Simulation summary

## Rb2AgBiCl6 in P4/mmm, at 2 GPa
PBE results
ΔV/V: -8.612 %

## PbZnTe2 in I4/mcm, at 1 GPa
PBEsol results
ΔV/V: -1.978 %

## Al2GaSb3 in P3m1, no. 156, at 1 GPa
PBEsol results
ΔV/V: -1.779 %

## ordered Sn0.5Ge0.25Si0.25 in P3m1, no. 156, at 4.5 GPa
PBE results
ΔV/V: -7.221 %

## CuInO2 in P4mm, no. 99, at 1.5 GPa
PBE results
remark: doubtful
ΔV/V: -4.350 %

## Pb6S7Sn in R-3m, no. 166, at 4.5 GPa
PBE results
ΔV/V: -7.049 %

## Bi2GeS2Te2 in I-4m2, no. 119, at 4 GPa
PBE results
ΔV/V: -7.330 %

## Sr2ZrRuO6 in I4/m, at 3 GPa
PBEsol results
ΔV/V: -1.662 %

## TaSbO5 in I4mm, at 10 GPa
PBE results
ΔV/V: -7.929 %

## Al8AsP3Sb4 in R3m, no. 160, at 1.5 GPa
PBEsol results
ΔV/V: -2.198 %

## C2HfN3Nb4 in R3m, no. 160, at 4 GPa
PBEsol results
ΔV/V: -1.261 %

## RuCrCN in P63mc, at 5 GPa
r2SCAN results
ΔV/V: -1.713 %

## CGe4HfSi4 in R3m, no. 160, at 5 GPa
r2SCAN results
ΔV/V: -5.329 %

## CeIr5 in P6/mmm, no. 191, at 20 GPa
r2SCAN results
ΔV/V: -6.458 %

## Cd5ZnO6 in P-3m1, at 20 GPa
r2SCAN results
ΔV/V: -9.677 %

## AuC2MnO6 in R-3, no. 148, at 5 GPa
LDA results
ΔV/V: -4.483 %

## La2FeAlO6 in P4/mmm, at 1.5 GPa
PBE results
ΔV/V: -0.761 %

## Cr2FeNRu in P4/mmm, no. 123, at 4.5 GPa
PBEsol results
ΔV/V: -1.357 %

## HfS8SnZr2 in I-4, no. 82, at 2 GPa
PBEsol results
ΔV/V: -1.889 %

## NbMoN2 in P-6m2, at 2.5 GPa
PBEsol results
ΔV/V: -0.694 %

## CoCu5Ni4 in P-6m2, no. 187, at 10 GPa
PBEsol results
ΔV/V: -4.480 %

## La2Na2O10Ti3 in I4/mmm, no. 139, at 4 GPa
PBEsol results
ΔV/V: -2.831 %

## WMoS2Se2 in P3m1, at 0.5 GPa
PBE+D3(BJ) results
ΔV/V: -0.946 %

## Mo4S5SeTe2 in P3m1, at 2 GPa
PBE+D3(BJ) results
ΔV/V: -3.300 %

## rhombohedral SbI3 in R-3, at 2 GPa
PBE+D3(BJ) results
ΔV/V: -10.09 %

## La2MoN2O2 in P-6m2, no. 187, at 10 GPa
PBE results
ΔV/V: -5.866 %

## tetragonal BaTiO3 in P4mm, at 8 GPa
PBEsol results
ΔV/V: -4.845 %

## AlO6Sm2Ti in P4/mmm, no. 123, at 4.5 GPa
PBE results
ΔV/V: -2.345 %

## Al2InGaO6 in R3, at 6 GPa
PBEsol results
ΔV/V: -2.673 %

## MnMo3P4 in P-6m2, no. 187, at 7.5 GPa
PBEsol results
ΔV/V: -3.094 %

## La2O6ScTi in P4/mmm, no. 123, at 1.5 GPa
PBE results
ΔV/V: -0.886 %

## Sb2Te3 in R-3m, no. 166, at 6 GPa
PBE+D3(BJ) results
ΔV/V: -10.23 %